Calculated properties

PBEsol predicts that ZnY2ScC in P4/mmm has an elastic constant C33 of 194.7 GPa, an elastic constant C44 of 51.85 GPa, a VRH Poisson's ratio of 0.215, a polycrystalline longitudinal sound velocity of 5.842 km s⁻¹, a polycrystalline shear wave velocity of 3.520 km s⁻¹ and an elastic-constant Debye temperature TD of 421.1 K.
r²SCAN-L predicts that ZrVAg in P4/nmm (at 5 GPa) has a V/N of 17.3 Å³/atom.
HLE17 predicts that PtCo2Pd in P4mm (fixed FeCo2Pd cell) has a D(E) averaged from about 0.2 eV below to about 0.2 eV above EF of 0.739 states/eV per atom, a mean magnitude of the group velocity on the Fermi surface of 4.333 10⁵ m/s, a spin polarisation of the electronic states near the Fermi level of -67.20 % and a maximum local spin moment of 1.828 μ_B.
HSE06 gives IrCu in P4/nmm (fixed AgCu cell) a D(E) averaged from about 0.2 eV below to about 0.2 eV above EF of 0.455 states/eV per atom and a mean magnitude of the group velocity on the Fermi surface of 4.007 10⁵ m/s.